Simulation summary

Boltzmann equation in PET-MAD, on a structure that the potential relaxed and DFT didn't gives zinc monoselenide (F-43m) (temperature: 300) a mean lattice thermal conductivity at 300 K by the Boltzmann equation in a learned potential of 21.61 W/(m K), a lattice thermal conductivity in its best direction at 300 K by the Boltzmann equation in a learned potential of 21.61 W/(m K), a lattice thermal conductivity in its worst direction at 300 K by the Boltzmann equation in a learned potential of 21.61 W/(m K), a ratio of the best direction's lattice thermal conductivity to the worst's at 300 K by the Boltzmann equation in a learned potential of 1.00, a mean lattice thermal conductivity with one isotope of each element at 300 K by the Boltzmann equation in a learned potential of 22.99 W/(m K) and a mean width of the phonons, as a share of their frequency, at 300 K by the Boltzmann equation in a learned potential of 0.89 %. When it is measured, the thermal conductivity is 18 W/(m K) (polycrystal, CVD).